SnSi3O8 in C2/m, neutral Si-site vacancy (V_Si) (site 2 of 2), 48-atom cell by vdW-DF-cx (remark: doubtful: the moment doesn't fit the electron count, so bands are partly filled on this k-mesh) -> net spin magnetic moment per cell 3.889 μ_B, largest local spin magnetic moment μ_spin 0.580 μ_B
Ge3Si3N8 in R3, neutral Si-site vacancy (V_Si), 28-atom cell by PBE -> mean outward relaxation of the nearest neighbours around the defect 0.171 Å, maximum host-atom displacement 0.303 Å